With HSE06, we obtain for RbAlC2O6 [R-3] a calculated widest band gap in the vicinity of the Fermi level of 6.761 eV and a calculated energy of the lowest unoccupied state relative to the highest occupied state of 6.761 eV. Calculations on neutral V_Se (site 3 of 5) in Ga4Al4Te3Se5 [P3m1] (48-site supercell) with HSE12 yield a calculated widest band gap in the vicinity of the Fermi level of 0.992 eV and a calculated energy of the lowest unoccupied state relative to the highest occupied state of 0.992 eV. Measurements on undoped Ga2S3 (Cc) find a band gap of 3.2 eV. With PBEsol, we obtain for Rh_Ga (site 2 of 2) in hexagonal Ga2S3 (site fraction 1/12) a calculated widest band gap in the vicinity of the Fermi level of 0.894 eV and a calculated energy of the lowest unoccupied state relative to the highest occupied state of 0.894 eV. With TM, we obtain for a neutral In-on-Al antisite (site 1 of 2) in Sc2InAl2N5 [Imm2] (50-atom cell) a calculated widest band gap in the vicinity of the Fermi level of 1.519 eV and a calculated energy of the lowest unoccupied state relative to the highest occupied state of 1.519 eV. Calculations on Bi_S (site 5 of 6) in HgZn5S6 [P3m1] (site fraction 1/24) with r2SCAN0 yield a calculated widest band gap in the vicinity of the Fermi level of 0.839 eV and a calculated energy of the lowest unoccupied state relative to the highest occupied state of 0.000 eV. Calculations on Hf substituting for Sr in double perovskite Sr2AlTaO6 [Fm-3m] (1 in 8) with evGW0@r2SCAN yield a calculated widest band gap in the vicinity of the Fermi level of 3.202 eV and a calculated energy of the lowest unoccupied state relative to the highest occupied state of 2.454 eV. With LDA, we obtain for neutral Al_Ga (site 3 of 3) in InGa3Al3As7 [Cm] (42-site supercell) a calculated widest band gap in the vicinity of the Fermi level of 0.203 eV and a calculated energy of the lowest unoccupied state relative to the highest occupied state of 0.203 eV. In the lab, In0.5Al0.5N (alloy, wurtzite, P63mc) shows an optical gap of 2.56 eV (film, sputtered on sapphire, degenerate n-type 10^20-10^21 cm-3, Burstein-Moss shifted). Calculations on neutral Al_In in ordered In0.5Al0.5N [P3m1] (36-site supercell) with evGW0@r2SCAN yield a calculated widest band gap in the vicinity of the Fermi level of 1.927 eV and a calculated energy of the lowest unoccupied state relative to the highest occupied state of 1.927 eV. In the lab, undoped Mg3Al2Si3O12 (pyrope, Ia-3d) shows a band gap of 8.7 eV (300 K, normal-incidence specular reflectance). With HSE06, we obtain for neutral Al_Si in pyrope (Mg3Al2Si3O12) (80-site supercell) a calculated widest band gap in the vicinity of the Fermi level of 6.603 eV, a calculated energy of the lowest unoccupied state relative to the highest occupied state of 0.173 eV, a total spin magnetic moment of the cell of 1 Bohr magnetons and a maximum local spin moment of 0.146 Bohr magnetons. With HSE06, we obtain for neutral H_i in Ge2Sb4STe7 [Cm] (42-site supercell) a calculated widest band gap in the vicinity of the Fermi level of 0.277 eV and a calculated energy of the lowest unoccupied state relative to the highest occupied state of 0.000 eV. Calculations on Sc_Cu in CuC2N3 [Cmcm] (with 16.7% scandium) with HSE06+D3(BJ) yield a calculated widest band gap in the vicinity of the Fermi level of 2.437 eV and a calculated energy of the lowest unoccupied state relative to the highest occupied state of 0.022 eV. Experimentally, Cu2ZnSn(S0.25Se0.75)4 (alloy, kesterite, I-4) has an optical gap of 1.1 eV (film, solar cell absorber, S/(S+Se) ratio by EDS, external quantum efficiency). Calculations on Pb substituting for Sn in Cu2ZnSnSSe3 [P1] (1 in 4) with r2SCAN+rVV10 yield a calculated widest band gap in the vicinity of the Fermi level of 0.325 eV and a calculated energy of the lowest unoccupied state relative to the highest occupied state of 0.017 eV.